Computed values

At the HSE level, KAgAcScSe₄ in P2/m shows an E_f of -1.6 eV/atom.

According to vdW-DF-cx, Co2GeS4 in I-42m (remark: doubtful: it includes the strain energy of another functional's geometry) has an E_f of -0.3 eV/atom.